r²SCAN+rVV10 run on C14H8ClCrHgNO3 [#4] finished: EFG tensor eigenvalue Vzz for Hg = -71.2 ×10²¹ V/m², EFG asymmetry parameter η at the Hg site = 0.48, absolute value of the nuclear quadrupole coupling constant of mercury = 667 MHz, highest Hg NQR frequency = 346 MHz
GW (G₀W₀@r²SCAN) run on Rb2ThF6 [#189] finished: theoretical band gap Eg = 10.7 eV
r²SCAN + SOC run on 6H-CdI2 [#156], valence-band holes finished: Seebeck coefficient at 300 K and a carrier concentration of 1e+18 cm⁻³ = 536 uV/K, Seebeck coefficient at 300 K and a carrier concentration of 1e+19 cm⁻³ = 345 uV/K, Seebeck coefficient at 300 K and a carrier concentration of 1e+20 cm⁻³ = 195 uV/K, Seebeck coefficient at 300 K and a carrier concentration of 1e+21 cm⁻³ = 84 uV/K
DFT-r2SCAN run on HfZrPtCu [#38] finished: EFG tensor eigenvalue Vzz for Hf = 4.83 ×10²¹ V/m², EFG asymmetry parameter η at the Hf site = 0.75, absolute value of the nuclear quadrupole coupling constant of hafnium = 393 MHz, highest Hf NQR frequency = 79.2 MHz
r²SCAN+rVV10 run on CaLa4Bi5 [#71] finished: N(EF) with SOC = 0.34 per eV per atom
DFT-r2SCAN run on Zr2Fe2Ir2GaAl [#115], Ir-193 Moessbauer spectrometry finished: iridium quadrupole splitting Δ = -0.30 mm/s, EFG tensor eigenvalue Vzz for Ir = -1.94 ×10²¹ V/m², EFG asymmetry parameter η at the Ir site = 0.31
r²SCAN + SOC run on Bi2Sn3Te2S4 [R-3m] (remark: The undoped crystal's own electrons and holes change the coefficient by 10 μV/K or more up to 10¹⁹ per cm³ at 300 K, up to 10²⁰ at 600 K and up to 10²⁰ at 900 K, and the second set's often at heavier doping and lower temperature too. Those values hang on the gap, and on giving electrons and holes the same relaxation time. r2SCAN usually makes a gap too narrow. HSE06 gives these bands a gap of 0.12 eV) finished: intrinsic σ/τ along c at 300 K = 0.70 ×10¹⁸ per Ω m s, intrinsic σ/τ along c at 600 K = 1.8 ×10¹⁸ per Ω m s, intrinsic σ/τ along c at 900 K = 3.1 ×10¹⁸ per Ω m s
DFT-r2SCAN run on CaIr2Zn3 [#63] finished: EFG tensor eigenvalue Vzz for Ir = -38.1 ×10²¹ V/m², EFG asymmetry parameter η at the Ir site = 0.27
DFT-r2SCAN run on BaPd2AuP [#129], Au-197 Moessbauer spectrometry finished: gold quadrupole splitting Δ = -3.12 mm/s, EFG tensor eigenvalue Vzz for Au = -29.4 ×10²¹ V/m², EFG asymmetry parameter η at the Au site = 0.00
r²SCAN + SOC run on FeNi2Pt9 [#123] finished: Fe orbital moment for magnetization along the c axis = 0.093 μB, Ni orbital moment for magnetization along the c axis = 0.006 μB, mL(Fe) with spins along the a direction = 0.077 μB, mL(Ni) with spins along the a direction = -0.005 μB
DFT-r2SCAN run on CaAuZn4 [#63] finished: EFG tensor eigenvalue Vzz for Au = -12.7 ×10²¹ V/m², EFG asymmetry parameter η at the Au site = 0.84
DFT-r2SCAN run on La2Ir4AuAs3 [#115] finished: absolute value of the nuclear quadrupole coupling constant of gold = 7.86 MHz, highest Au NQR frequency = 3.93 MHz